DFT results

formula & space group & system & method & remark & result \\
\hline
Ge2N8Si3Sn & R-3m, no. 166 & O_N (next to 1 Ge and 3 Si), 1 out of 16 & SCAN & - & calculated largest Eg near the Fermi energy 0.586 eV; calculated E_gap (HOMO-LUMO) 0.000 eV \\
CuGa2AsS2 & I-4m2 & In substituting for Ga, 1 in 10 & GAM & - & median of the optical transition energies 4.515 eV \\
germanium selenide & R-3m, no. 166 & two-dimensional (2D) nanosheet, layer count 3 & LDA (VWN) & - & harmonic average of the effective mass of holes over crystal directions 0.258 m_0 \\
Ge6Mo2W (010) surface & Immm, no. 71 & d_slab = 16.4 Å & r²SCAN & - & nearest-neighbor distance averaged over all atoms 2.656 Å; film thickness (nucleus to nucleus) 14.93 Å; shortest interatomic distance 2.622 Å \\
Cd2MgSe3 (010) surface & Imm2, no. 44 & d_slab = 12.8 Å & PBEsol+D3(BJ) & - & E_vac − E_VBM 6.01 eV \\
Ag4Cu3 & R-3m, no. 166 & neutral v_Ag (next to 9 Ag and 3 Cu), 28-atom simulation cell, Ag-rich chemical potentials & PBEsol & - & formation energy E_f 0.89 eV \\
HfRu4Zr5 & P4/mmm, no. 123 & - & optB88-vdW & doubtful: it includes the strain energy of another functional's geometry & ΔHf -0.54 eV atom⁻¹ \\
uranium nitride chloride & P4/nmm, no. 129 & - & optPBE-vdW & doubtful & calculated bandgap energy 0.00 eV \\